Simulation summary

formula; space group; theory; highest polar LO phonon frequency [cm⁻¹]; measured
EuPS3; P21/c, #14; r2SCAN and HSE06; 617; -
FeO; C2/c, #15; r2SCAN+U and HSE06; 601; FeO (rocksalt, Fm-3m): zone-centre LO phonon = 16 THz (nonstoichiometric Fe1-xO, infrared)
Sr4Al6O12Te; I-43m; r2SCAN meta-GGA; 937; -
Ba2AlMoO6; I4/mmm; r2SCAN+U and HSE06; 723; -
MgPtAu2O4; P2/m, #10; r2SCAN meta-GGA; 670; -
RhSbAs; P21/c, #14; r2SCAN meta-GGA; 282; -
CdCN2; R-3m, #166; r2SCAN meta-GGA; 2218; -
La3YFe4O12; Pm, #6; r2SCAN+U and HSE06; 663; -
pyrite-type PtP2; Pa-3; r2SCAN meta-GGA; 384; -
Ba2Sc2O5; Ima2, #46; r2SCAN meta-GGA; 734; -
Sr4RhNbO8; Cmmm, #65; r2SCAN meta-GGA; 781; -
Ca3In2As4; Pnnm, #58; r2SCAN and r2SCAN+rVV10; 260; -
CdZnS2; Cm, #8; r2SCAN meta-GGA; 331; -
Ca3(BO3)As; P63/mmc, #194; r2SCAN meta-GGA; 1342; -
ZnMnFe4O8; F-43m, #216; r2SCAN+U and HSE06; 629; -
In2P2O7; P21/c, #14; r2SCAN meta-GGA; 1254; -